First-principles data

| formula | space group | functional | remark | formation enthalpy [eV/atom] |
|---|---|---|---|---|
| NaGaSe2 | P-3m1, #164 | BEEF-vdW | - | -0.73 |
| ordered In0.4Ga0.6N | Imm2, #44 | GGA-PBEsol | - | -0.30 |
| BaSrPd2Zn2 | P-3m1 | MS-B86bl | - | -0.49 |
| NiCu3 | Pmmm, #47 | RPA@PBEsol | doubtful: it includes the strain energy of another functional's geometry | 0.01 |
| HfZr2TaN4 | P3m1, #156 | rev-vdW-DF2 | - | -1.85 |
| AgIrS2 | R3m, #160 | PET-OMat-S (machine-learned potential) | - | -0.13 |
| MgPd5Se | P4/mmm | optB86b-vdW | - | -0.40 |
| Y2ZnNiB2N2 | P-4m2, #115 | r²SCAN | - | -1.09 |